Simulation summary

compound  space group  method  effective mass of conduction electrons within the a–b plane [m0]
WMo3Se4S4  P3m1, #156  r2SCAN+rVV10  0.43